[PET-OMat-S (machine-learned potential)] Cu₅Ta in P4/mmm: lowest zone-center optical phonon frequency (negative if imaginary) = 83.54 cm⁻¹
[PET-MAD-S 1.6 (machine-learned potential)] RuWNbTa in F-43m: lowest zone-center optical phonon frequency (negative if imaginary) = 153.2 cm⁻¹
[GGA-PBEsol] Ta₂Zr₃C₅ in C2/m: lowest zone-center optical phonon frequency (negative if imaginary) = 126.5 cm⁻¹
[GGA-PBEsol] BiCaS₂Cl in C2/m: lowest zone-center optical phonon frequency (negative if imaginary) = 35.39 cm⁻¹
[GGA-PBEsol] AuCs₂H₅ in I4mm: lowest zone-center optical phonon frequency (negative if imaginary) = 48.17 cm⁻¹
[MACE-MPA-0 (machine-learned potential)] Ta4NbW in P4/mmm: lowest zone-center optical phonon frequency (negative if imaginary) = 55.14 cm⁻¹
[GGA-PBEsol] Ni₅Pt₄Mn in P4/m: lowest zone-center optical phonon frequency (negative if imaginary) = 106.9 cm⁻¹
[GGA-PBEsol] Bi₄ScMg₂Ba₂ in C2/m: lowest zone-center optical phonon frequency (negative if imaginary) = 47.79 cm⁻¹
[GGA-PBEsol] NiPd₅ in P4/mmm: lowest zone-center optical phonon frequency (negative if imaginary) = 78.71 cm⁻¹
[GGA-PBEsol] SnCu₂Sr in P6₃/mmc: lowest zone-center optical phonon frequency (negative if imaginary) = 42.90 cm⁻¹
[GGA-PBEsol] Hf3Ir2RhAl3 in P-62m: lowest zone-center optical phonon frequency (negative if imaginary) = 100.6 cm⁻¹
[r²SCAN] Al₃NiCo₂ in P3m1 (remark: doubtful): lowest zone-center optical phonon frequency (negative if imaginary) = 80.69 cm⁻¹
[GGA-PBEsol] BiHgBaRb in F-43m: lowest zone-center optical phonon frequency (negative if imaginary) = 34.89 cm⁻¹, double refraction (ne − no) = 0.000
[rVV10] Sb₃Se₄ in R-3m: lowest zone-center optical phonon frequency (negative if imaginary) = 36.78 cm⁻¹
[GGA-PBEsol] Zn₄Ag₃Pt in P4/mmm: lowest zone-center optical phonon frequency (negative if imaginary) = 49.46 cm⁻¹
[SevenNet-0 (machine-learned potential)] Ga₂Ni₅Sb in I4/mmm: lowest zone-center optical phonon frequency (negative if imaginary) = 82.52 cm⁻¹